Computed values

Crystal  Space group  System  Method  Remark  Result
Pt3CoIr4Sr8  R3m, no. 160  -  rVV10  -  D(E) averaged from about 0.4 eV below to about 0.4 eV above E_F 0.761 states/eV per atom; spin polarisation near the Fermi level -13.67 %; largest atomic spin magnetic moment 1.361 μB
AuSnSb  P213  -  revTPSS  doubtful: it includes the strain energy of another functional's geometry  heat of formation -0.1 eV per atom
GaAl3Pd2Sc3  P-6, no. 174  -  MACE-MPA-0 (machine-learned potential)  -  heat of formation -0.8 eV per atom
MgCu2SiSSe3  Cm, no. 8  -  r²SCAN  -  volumetric mass density 4.431 g/cm3; average nearest-neighbor distance 2.278 Å; unit-cell parameter a 7.915 Å; unit cell dimension b 7.932 Å; c-axis lattice parameter 6.629 Å; cell angle beta (conventional cell) 126.1 degrees
NiAs-type vanadium(II) sulfide  -  -  LDA  -  D(E) averaged from about 0.4 eV below to about 0.4 eV above E_F 0.740 states/eV per atom
TiHfLaKO6  F-43m, no. 216  -  DD-r²SCANH  -  theoretical band gap 4.5 eV
Ru3CoW  Cm, no. 8  -  r²SCAN  -  heat of formation 0.1 eV per atom
Ni9Mn2Hf  I4/mmm, no. 139  I4/mmm ordering, 67% unlike pairs  r²SCAN+rVV10  -  D(E) averaged from about 0.4 eV below to about 0.4 eV above E_F 0.581 states/eV per atom; spin polarisation near the Fermi level -26.53 %; largest atomic spin magnetic moment 3.719 μB
Ga6PAs5  C2, no. 5  -  SevenNet-0 (machine-learned potential)  without LO-TO splitting  highest phonon wavenumber at q = 0 (without LO–TO splitting) 319 cm⁻¹
In2AsPO6  R3m, no. 160  -  MACE-MPA-0+D3(BJ) (machine-learned potential)  -  cell volume per atom 16 Å3/atom
GaTi3C  Pm-3m, no. 221  +3% (001) biaxial strain  r²SCAN-L  -  theoretical band gap 0.0 eV
C2H6N10O2  P-1, no. 2  -1% (001) biaxial strain  rVV10  -  strain-induced change in total energy 0.384 meV/atom; mean biaxial stress (tension positive) -0.734 GPa
AlIn2NAs2  P-3m1, no. 164  -  BEEF-vdW  -  heat of formation 0.2 eV per atom
AuSrAs  P-6m2, no. 187  -2.4% (0001) biaxial strain  TM  -  cell volume per atom 24 Å3/atom
Ba3Ge4  Immm, no. 71  -  WC  doubtful: it includes the strain energy of another functional's geometry  heat of formation -0.7 eV per atom
CaSr2NP  Imma, no. 74  -  BLYP+D3  -  theoretical band gap 0.6 eV
CdNb2Ti  P42/mmc, no. 131  -  PBEsol  -  wavenumber of the lowest-lying optical phonon at the Brillouin zone centre (negative if imaginary) 77.56 cm⁻¹
C4H4GaI3N2  P-1, no. 2  +1.6% (001) biaxial strain  rVV10  -  strain-induced change in total energy 0.523 meV/atom; mean biaxial stress (tension positive) 0.263 GPa
Bi2Ba3O7  I4/mmm, no. 139  biaxially strained by +3% in the (001) plane, cell otherwise fixed  r²SCAN  -  average nearest-neighbor distance 2.359 Å; shortest Ba–neighbor distance in the first coordination shell 2.567 Å; longest Ba bond length in the first coordination shell 3.189 Å
AgAuBaGe2  I-4m2, no. 119  -  TM  -  D(E) averaged from about 0.2 eV below to about 0.2 eV above E_F 0.345 states/eV per atom
dipotassium pentaselenide  C2/m, no. 12  -  PBEsol  -  heat of formation -0.6 eV per atom
MoTiSr2O6  Fm-3m, no. 225  -  PBEsol+DMFT  -  largest persistent d-electron local moment in the paramagnet 1.256 μB; largest instantaneous d-electron local moment 1.953 μB; m*/m_band 2.382
antifluorite dimagnesium germanide  Fm-3m, no. 225  -  vdW-DF2  -  cell volume per atom 23 Å3/atom
Ti5Ru6  Immm  +2% biaxial strain in the (100) plane, other dimensions held  r²SCAN  -  average nearest-neighbor distance 2.629 Å; shortest Ru–neighbor distance in the first coordination shell 2.606 Å; longest Ru bond length in the first coordination shell 3.099 Å
zinc blende cadmium monosulfide  -  [110], [001] shear strain component = +1.5%  HSE06  -  average nearest-neighbor distance 2.546 Å; shortest Cd–neighbor distance in the first coordination shell 2.546 Å; longest Cd bond length in the first coordination shell 2.552 Å
Pd2Co3Ni2  C2/m, no. 12  -  PBEsol  -  mean Ni-site bond distance (CN = 12) 2.530 Å
Sn3Ge12Si  R3m  +1.6% biaxial strain in the (0001) plane  PBEsol  -  theoretical band gap 0.0 eV
ScYSe2O6F2  Pm, no. 6  +0.8% (010) biaxial strain  MACE-MPA-0 (machine-learned potential)  -  strain-induced change in total energy 0.938 meV/atom; mean biaxial stress (tension positive) 1.132 GPa
PtHf2S6  C2/m, no. 12  at 6 GPa  HSE06+D3(BJ)  -  cell volume per atom 18 Å3/atom
ordered In0.875Ga0.125Sb  P-4m2, no. 115  +1.6% [110] uniaxial strain  PBEsol  -  cell volume per atom 34 Å3/atom
ordered GaSb0.5As0.5  Pmn21, no. 31  -  r²SCAN  -  cell volume per atom 27 Å3/atom
Mn2C  P63/mmc, no. 194  -  revTPSS  -  cell volume per atom 9 Å3/atom